crystal  space group  case  theory  remark  result  experiment
AlGeY  I4/mmm, tetragonal  Zn-on-Al substitution (Zn<sub>Al</sub>), 1 in 10  r2SCAN meta-GGA  -  a 4.105 Å; c-axis lattice parameter 14.42 Å; ⟨d⟩ from the doped site to its 12 NNs 2.936 Å; change in average atomic volume -0.200 %  -
Ag<sub>2</sub>AlInPd<sub>2</sub>Zr<sub>2</sub>  P-4m2, tetragonal  Cd-on-In substitution (Cd<sub>In</sub>), 1 in 4  r2SCAN meta-GGA  -  a 4.631 Å; c-axis lattice parameter 6.645 Å; ⟨d⟩ from the doped site to its 14 NNs 3.067 Å; change in average atomic volume -0.166 %  -
Mg6CdZnO8  Cmmm  -  r2SCAN meta-GGA  -  a 6.079 Å; length of lattice vector b 17.25 Å; c-axis lattice parameter 3.027 Å  -
Ba<sub>2</sub>Mg<sub>4</sub>SbSn<sub>3</sub>  P-4m2, tetragonal  Ge-on-Sb substitution (Ge<sub>Sb</sub>), 1 in 4  r2SCAN meta-GGA  -  a 4.947 Å; c-axis lattice parameter 11.93 Å; ⟨d⟩ from the doped site to its 4 NNs 2.791 Å; change in average atomic volume -1.020 %  -
MoTa<sub>2</sub>V<sub>3</sub>  R-3m, rhombohedral  Nb-on-vanadium substitution (Nb<sub>V</sub>), 1 in 12  r2SCAN meta-GGA  -  a 5.118 Å; c-axis lattice parameter 12.41 Å; ⟨d⟩ from the doped site to its 6 NNs 2.597 Å; change in average atomic volume 1.480 %  -
Cr3Si-type NiV<sub>3</sub>  -  Al-on-Ni substitution (Al<sub>Ni</sub>), 1 in 8  r2SCAN meta-GGA  -  a 4.652 Å; ⟨d⟩ from the doped site to its 12 NNs 2.616 Å; change in average atomic volume 1.061 %  -
Zn2PBr  P-4m2  Se substituting for Br, 1 in 8  r2SCAN meta-GGA  -  a 4.000 Å; c-axis lattice parameter 5.734 Å; ⟨d⟩ from the doped site to its 4 NNs 2.449 Å; change in average atomic volume -1.258 %  -
Au<sub>2</sub>GaMg<sub>3</sub>Y<sub>3</sub>  P-62m, hexagonal  -  r2SCAN meta-GGA  -  a 7.652 Å; c-axis lattice parameter 4.025 Å; crystallographic density D<sub>x</sub> 6.536 g/cm3; mean NN distance 2.900 Å; closest atom–atom distance 2.757 Å  -
Ni  Fm-3m  -  DFT (PBEsol)  -  a 3.461 Å; crystallographic density D<sub>x</sub> 9.402 g/cm3; mean NN distance 2.447 Å; mean nearest-neighbour (NN) distance of nickel for a coordination number of 12 2.447 Å  a = 3.524 Å (fcc), density = 8.9 g/cm³ (fcc, 298 K)
Al<sub>8</sub>Cu<sub>3</sub>Ru  Pm-3m, cubic  -  r2SCAN meta-GGA  -  a 5.775 Å  -
As<sub>8</sub>IrPd<sub>3</sub>  R-3, rhombohedral  -  r2SCAN meta-GGA  -  a 8.472 Å; c-axis lattice parameter 10.48 Å; crystallographic density D<sub>x</sub> 8.490 g/cm3; mean NN distance 2.443 Å; closest atom–atom distance 2.415 Å  -
Ba<sub>2</sub>PdRh<sub>3</sub>Sb<sub>4</sub>  P-4m2, tetragonal  -  r2SCAN meta-GGA  -  a 4.726 Å; c-axis lattice parameter 10.53 Å  -
Al<sub>2</sub>Co<sub>3</sub>Mn  P4/mmm, tetragonal  -  r2SCAN meta-GGA  -  a 2.852 Å; c-axis lattice parameter 8.484 Å  -
Y3ScO6  R-3  In substituting for Y, 1 in 12  HSE06 hybrid DFT  -  a 9.394 Å; c-axis lattice parameter 10.93 Å; ⟨d⟩ from the doped site to its 6 NNs 2.229 Å; change in average atomic volume -0.722 %  -
AuNa<sub>2</sub>O<sub>2</sub>Rb  Pnnm, orthorhombic  Pb-on-Na substitution (Pb<sub>Na</sub>), 1 in 16  r2SCAN meta-GGA  -  a 5.655 Å; length of lattice vector b 10.15 Å; c-axis lattice parameter 4.016 Å; ⟨d⟩ from the doped site to its 3 NNs 2.436 Å; change in average atomic volume 2.281 %  -
MnNa<sub>2</sub>O<sub>4</sub>Sn  P2/m, monoclinic  -  DFT (PBEsol)  -  a 5.543 Å; length of lattice vector b 3.168 Å; c-axis lattice parameter 5.733 Å  -
aluminum diboride (AlB<sub>2</sub>)  P6/mmm, hexagonal  Au-on-Al substitution (Au<sub>Al</sub>), 4.17% Au  r2SCAN meta-GGA  -  a 3.003 Å; c-axis lattice parameter 3.287 Å; ⟨d⟩ from the doped site to its 12 NNs 2.472 Å; change in average atomic volume 1.252 %  -
Br<sub>5</sub>ClZr<sub>2</sub>  Amm2, orthorhombic  Ti-on-Zr substitution (Ti<sub>Zr</sub>), 1 in 8  r2SCAN+D3(BJ)  -  a 6.207 Å; length of lattice vector b 11.69 Å; c-axis lattice parameter 6.650 Å; ⟨d⟩ from the doped site to its 6 NNs 2.628 Å; change in average atomic volume -0.971 %  -
Zr2TiNi4Sb4  I-42m  Bi substituting for Sb (site 1 of 2), 1 in 12  r2SCAN meta-GGA  -  a 6.015 Å; c-axis lattice parameter 11.94 Å; ⟨d⟩ from the doped site to its 4 NNs 2.655 Å; change in average atomic volume 0.583 %  -
FeMn<sub>3</sub>Si<sub>4</sub>Y<sub>2</sub>  P-4m2, tetragonal  Co-on-Fe substitution (Co<sub>Fe</sub>), 1 in 4  r2SCAN meta-GGA  doubtful  a 3.872 Å; c-axis lattice parameter 10.41 Å; ⟨d⟩ from the doped site to its 4 NNs 2.326 Å; change in average atomic volume -0.173 %  -
As<sub>13</sub>CIn<sub>16</sub>P<sub>2</sub>  Amm2, orthorhombic  -  r2SCAN meta-GGA  -  a 8.467 Å; length of lattice vector b 8.492 Å; c-axis lattice parameter 24.19 Å  -
CrRu<sub>2</sub>  P6<sub>3</sub>/mmc, hexagonal  -  DFT (PBEsol)  -  a 4.112 Å; c-axis lattice parameter 5.237 Å; crystallographic density D<sub>x</sub> 11.01 g/cm3; mean NN distance 2.456 Å; closest atom–atom distance 2.374 Å  -
I<sub>6</sub>In<sub>2</sub>KY  R3, rhombohedral  Br-on-I substitution (Br<sub>I</sub>) (2-fold site), 1 in 18  HSE06 hybrid DFT  -  a 8.604 Å; c-axis lattice parameter 22.27 Å; average nearest-neighbor distance at the doped site 2.752 Å; change in average atomic volume -0.917 %  -
AlPd<sub>5</sub>Zn<sub>4</sub>  P4/mmm, tetragonal  -  r2SCAN meta-GGA  -  a 3.100 Å; c-axis lattice parameter 14.54 Å; crystallographic density D<sub>x</sub> 9.751 g/cm3; mean NN distance 2.619 Å; closest atom–atom distance 2.614 Å  -
BaPtGa  P4/nmm  -  r2SCAN meta-GGA  -  a 4.598 Å; c-axis lattice parameter 7.174 Å; crystallographic density D<sub>x</sub> 8.805 g/cm3; mean NN distance 2.852 Å; closest atom–atom distance 2.588 Å  -
CdGa<sub>2</sub>GeO<sub>6</sub>  C2/c, monoclinic  -  r2SCAN meta-GGA  -  a 9.043 Å; length of lattice vector b 10.78 Å; c-axis lattice parameter 5.828 Å; crystallographic density D<sub>x</sub> 5.441 g/cm3; mean NN distance 1.854 Å; cell angle beta (conventional cell) 115.4 °  -
BaBiO<sub>6</sub>SbSr  R3, rhombohedral  Rb-on-Ba substitution (Rb<sub>Ba</sub>), 1 in 4  r2SCAN meta-GGA  -  a 6.016 Å; c-axis lattice parameter 14.48 Å; ⟨d⟩ from the doped site to its 3 NNs 2.823 Å; change in average atomic volume -1.033 %  -
Hf<sub>3</sub>N<sub>7</sub>Ti<sub>4</sub>  R-3m, rhombohedral  C-on-N substitution (C<sub>N</sub>) (site 1 of 4), 14.3% C  r2SCAN meta-GGA  -  a 3.110 Å; c-axis lattice parameter 52.85 Å; ⟨d⟩ from the doped site to its 6 NNs 2.200 Å; change in average atomic volume 0.964 %  -
LaScSe<sub>3</sub>  P2<sub>1</sub>/m, monoclinic  -  HSE06 hybrid DFT  -  a 6.207 Å; length of lattice vector b 4.185 Å; c-axis lattice parameter 10.53 Å; crystallographic density D<sub>x</sub> 5.113 g/cm3; mean NN distance 2.733 Å; cell angle beta (conventional cell) 92.43 °  -
MnN<sub>2</sub>Ni  I-42d, tetragonal  Al-on-Ni substitution (Al<sub>Ni</sub>), 1 in 8  r2SCAN meta-GGA  -  a 4.287 Å; c-axis lattice parameter 8.442 Å; ⟨d⟩ from the doped site to its 4 NNs 1.863 Å; change in average atomic volume 0.649 %  -
Al<sub>4</sub>CuNi<sub>2</sub>  C2/m, monoclinic  Pd-on-Ni substitution (Pd<sub>Ni</sub>) (site 2 of 2), 25% Pd  DFT (PBEsol)  -  a 4.040 Å; length of lattice vector b 4.042 Å; c-axis lattice parameter 22.97 Å; ⟨d⟩ from the doped site to its 8 NNs 2.641 Å; change in average atomic volume 2.711 %  -
Ba<sub>2</sub>LiN<sub>4</sub>Re  P2<sub>1</sub>/m, monoclinic  Pb-on-Ba substitution (Pb<sub>Ba</sub>) (4-fold site), 1 in 8  r2SCAN meta-GGA  -  a 6.576 Å; length of lattice vector b 6.008 Å; c-axis lattice parameter 7.386 Å; ⟨d⟩ from the doped site to its 4 NNs 2.598 Å; change in average atomic volume -0.667 %  -